Calculated properties

[DFT (r2SCAN)] Ge1 Nb1 O6 Sc1 (P4_2nm): formation enthalpy = -2.8 eV per atom
[r2SCAN+rVV10] As1 Sb1 Sn3 (C2/c): formation enthalpy = 0.0 eV per atom
[r2SCAN+rVV10] Ge2 Sb1 Sn1 (C2/m): formation enthalpy = 0.0 eV per atom
[r2SCAN+rVV10] Ru3 Te5 (Cmc2_1): formation enthalpy = -0.3 eV per atom
[DFT (r2SCAN)] Fe5OsAl2 (P42/mcm): formation enthalpy = -0.2 eV per atom
[DFT (r2SCAN)] C7 Ca1 Co7 Y6 (P4_2/mmc): formation enthalpy = -0.3 eV per atom
[DFT (r2SCAN)] Fe5 Sn7 (I4mm): formation enthalpy = 0.2 eV per atom
[DFT (r2SCAN)] Co2 Cr1 Nb1 (Cmcm): formation enthalpy = 0.0 eV per atom
[DFT (r2SCAN)] Mn6 Ta1 Ti1 (Fm-3m): formation enthalpy = 0.0 eV per atom
[DFT (r2SCAN)] SrCuZnF7 (P21/c): formation enthalpy = -2.7 eV per atom
[DFT (r2SCAN)] Cu7 In1 Zn7 (P2_1/m), spin polarisation off: formation enthalpy = -0.1 eV per atom
[r2SCAN+rVV10] B48 Ca9 F10 Li10 Te2 (P4/mmm), spin polarisation off: formation enthalpy = -1.2 eV per atom
[r2SCAN+U] Co1 Fe12 Mg5 O24 (Imm2): formation enthalpy = -2.0 eV per atom
[DFT (r2SCAN)] C2 I1 Li3 (R3m): formation enthalpy = -0.4 eV per atom
[DFT (r2SCAN)] Co8 In5 Rh2 Ti5 (I4/mmm): formation enthalpy = -0.4 eV per atom
[r2SCAN+rVV10] Mo2S5 (molybdenum(V) sulfide) (P1): formation enthalpy = -0.8 eV per atom
[DFT (r2SCAN)] Ba1 O5 Ru2 (R3m): formation enthalpy = -1.7 eV per atom
[r2SCAN+rVV10] InAsSe3 (P63mc): formation enthalpy = -0.3 eV per atom
[DFT (r2SCAN)] Al4 B2 Mo3 (C2/m): formation enthalpy = -0.2 eV per atom
[r2SCAN+rVV10] Co2 Mo1 Nb1 S6 (R-3m): formation enthalpy = -0.9 eV per atom
[DFT (r2SCAN)] Ga1 O1 Sr1 (P2_1/m): formation enthalpy = -1.8 eV per atom
[r2SCAN+rVV10] F8 Te1 Ti1 (Pbca): formation enthalpy = -3.0 eV per atom
[DFT (r2SCAN)] Sr2Pb2MnFeTaWO12 (Cc): formation enthalpy = -2.4 eV per atom
[r2SCAN+U] Ba1 Ni1 O4 Ti1 (I4/mmm): formation enthalpy = -2.7 eV per atom
[DFT (r2SCAN)] Li4CaF6 (P4/mmm): formation enthalpy = -3.4 eV per atom
[DFT (r2SCAN)] Al1 Mn2 Mo1 (Fm-3m): formation enthalpy = -0.1 eV per atom
[r2SCAN+rVV10] AlTiNS2 (P-6m2): formation enthalpy = -1.2 eV per atom
[DFT (r2SCAN)] Lu2 O5 Zr1 (P-1), spin polarisation off: formation enthalpy = -3.8 eV per atom
[DFT (r2SCAN)] Ba2HfIrO6 (P-3m1): formation enthalpy = -2.7 eV per atom
[DFT (r2SCAN)] O6 Sc3 Tm1 (C2): formation enthalpy = -3.9 eV per atom
[r2SCAN+rVV10] Ni5 S8 (R-3m): formation enthalpy = -0.3 eV per atom
[DFT (r2SCAN)] Ba2 Be1 O5 Sr2 (P2_1/m): formation enthalpy = -2.8 eV per atom